DFT results

The zirconium vacancy in monoclinic zirconium(IV) oxide (space group P21/c) (charge -3, spin 1/2, about C1 symmetry, nucleus: Zr with 7 O at 2.04 to 2.29 Å, 2.06 Å from the atom with the most spin) was studied in PBEsol on HSE06 geometries (remark: this charge is never the stable one; the isotropic part lacks core polarization), where its ⁹¹Zr anisotropic hyperfine coupling constant b (A∥ = a + 2b) equals -1.89 MHz.